gaseous TeBr2, name: tellurium dibromide
functional: G0W0@ωB97X-D3(BJ)//ωB97X-D3(BJ)
remark: not checked against measurements
binding energy of occupied level 2 (counted from the highest, with levels of like energy grouped): 10.8 eV
binding energy of occupied level 3 (counted from the highest, with levels of like energy grouped): 11.1 eV
binding energy of occupied level 4 (counted from the highest, with levels of like energy grouped): 12.0 eV
binding energy of occupied level 5 (counted from the highest, with levels of like energy grouped): 12.7 eV
binding energy of occupied level 6 (counted from the highest, with levels of like energy grouped): 13.4 eV
binding energy of occupied level 7 (counted from the highest, with levels of like energy grouped): 19.6 eV

gaseous ZnMe2(SMe2), name: (dimethyl sulfide)dimethylzinc
functional: G0W0@ωB97X-D3(BJ)//ωB97X-D3(BJ)
remark: not checked against measurements
binding energy of occupied level 2 (counted from the highest, with levels of like energy grouped): 8.9 eV
binding energy of occupied level 3 (counted from the highest, with levels of like energy grouped): 11.0 eV
binding energy of occupied level 4 (counted from the highest, with levels of like energy grouped): 12.2 eV
binding energy of occupied level 5 (counted from the highest, with levels of like energy grouped): 12.8 eV
binding energy of occupied level 6 (counted from the highest, with levels of like energy grouped): 13.1 eV
binding energy of occupied level 7 (counted from the highest, with levels of like energy grouped): 13.4 eV

gaseous Zn(OEt)2, name: diethoxozinc
functional: G0W0@ωB97X-D3(BJ)//ωB97X-D3(BJ)
remark: not checked against measurements
binding energy of occupied level 2 (counted from the highest, with levels of like energy grouped): 10.3 eV
binding energy of occupied level 3 (counted from the highest, with levels of like energy grouped): 10.7 eV
binding energy of occupied level 4 (counted from the highest, with levels of like energy grouped): 13.3 eV
binding energy of occupied level 5 (counted from the highest, with levels of like energy grouped): 13.5 eV
binding energy of occupied level 6 (counted from the highest, with levels of like energy grouped): 14.1 eV
binding energy of occupied level 7 (counted from the highest, with levels of like energy grouped): 14.4 eV

gaseous InH3(NCMe), name: (acetonitrile)trihydridoindium
functional: G0W0@ωB97X-D3(BJ)//ωB97X-D3(BJ)
remark: not checked against measurements
binding energy of occupied level 2 (counted from the highest, with levels of like energy grouped): 12.6 eV
binding energy of occupied level 3 (counted from the highest, with levels of like energy grouped): 13.8 eV
binding energy of occupied level 4 (counted from the highest, with levels of like energy grouped): 15.9 eV
binding energy of occupied level 5 (counted from the highest, with levels of like energy grouped): 17.2 eV
binding energy of occupied level 6 (counted from the highest, with levels of like energy grouped): 18.5 eV
binding energy of occupied level 7 (counted from the highest, with levels of like energy grouped): 23.3 eV

gaseous Li(O2CH), name: (formato)lithium
functional: G0W0@ωB97X-D3(BJ)//ωB97X-D3(BJ)
remark: not checked against measurements
binding energy of occupied level 2 (counted from the highest, with levels of like energy grouped): 11.0 eV
binding energy of occupied level 3 (counted from the highest, with levels of like energy grouped): 14.5 eV
binding energy of occupied level 4 (counted from the highest, with levels of like energy grouped): 15.2 eV
binding energy of occupied level 5 (counted from the highest, with levels of like energy grouped): 16.1 eV
binding energy of occupied level 6 (counted from the highest, with levels of like energy grouped): 19.3 eV
binding energy of occupied level 7 (counted from the highest, with levels of like energy grouped): 29.6 eV

gaseous Sb(NCO)3, name: tris(isocyanato)antimony
functional: G0W0@ωB97X-D3(BJ)//ωB97X-D3(BJ)
remark: not checked against measurements
binding energy of occupied level 2 (counted from the highest, with levels of like energy grouped): 11.4 eV
binding energy of occupied level 3 (counted from the highest, with levels of like energy grouped): 11.8 eV
binding energy of occupied level 4 (counted from the highest, with levels of like energy grouped): 12.3 eV
binding energy of occupied level 5 (counted from the highest, with levels of like energy grouped): 13.2 eV
binding energy of occupied level 6 (counted from the highest, with levels of like energy grouped): 16.1 eV
binding energy of occupied level 7 (counted from the highest, with levels of like energy grouped): 16.4 eV

gaseous Mg(NMe2)2, name: bis(dimethylamido)magnesium
functional: G0W0@ωB97X-D3(BJ)//ωB97X-D3(BJ)
remark: not checked against measurements
binding energy of occupied level 2 (counted from the highest, with levels of like energy grouped): 10.6 eV
binding energy of occupied level 3 (counted from the highest, with levels of like energy grouped): 11.2 eV
binding energy of occupied level 4 (counted from the highest, with levels of like energy grouped): 12.6 eV
binding energy of occupied level 5 (counted from the highest, with levels of like energy grouped): 13.4 eV
binding energy of occupied level 6 (counted from the highest, with levels of like energy grouped): 14.6 eV
binding energy of occupied level 7 (counted from the highest, with levels of like energy grouped): 15.0 eV

gaseous SnCl3(NiPr2), name: trichloro(diisopropylamido)tin
functional: G0W0@ωB97X-D3(BJ)//ωB97X-D3(BJ)
remark: not checked against measurements
binding energy of occupied level 2 (counted from the highest, with levels of like energy grouped): 11.3 eV
binding energy of occupied level 3 (counted from the highest, with levels of like energy grouped): 11.8 eV
binding energy of occupied level 4 (counted from the highest, with levels of like energy grouped): 12.1 eV
binding energy of occupied level 5 (counted from the highest, with levels of like energy grouped): 12.2 eV
binding energy of occupied level 6 (counted from the highest, with levels of like energy grouped): 12.4 eV
binding energy of occupied level 7 (counted from the highest, with levels of like energy grouped): 12.5 eV

gaseous MgHCl, name: chlorohydridomagnesium
functional: G0W0@ωB97X-D3(BJ)//ωB97X-D3(BJ)
remark: not checked against measurements
binding energy of occupied level 2 (counted from the highest, with levels of like energy grouped): 11.5 eV
binding energy of occupied level 3 (counted from the highest, with levels of like energy grouped): 12.8 eV
binding energy of occupied level 4 (counted from the highest, with levels of like energy grouped): 24.0 eV

gaseous Ga(OMe), name: methoxogallium
functional: G0W0@ωB97X-D3(BJ)//ωB97X-D3(BJ)
remark: not checked against measurements
binding energy of occupied level 2 (counted from the highest, with levels of like energy grouped): 10.2 eV
binding energy of occupied level 3 (counted from the highest, with levels of like energy grouped): 10.9 eV
binding energy of occupied level 4 (counted from the highest, with levels of like energy grouped): 15.1 eV
binding energy of occupied level 5 (counted from the highest, with levels of like energy grouped): 15.8 eV
binding energy of occupied level 6 (counted from the highest, with levels of like energy grouped): 21.7 eV
binding energy of occupied level 7 (counted from the highest, with levels of like energy grouped): 26.0 eV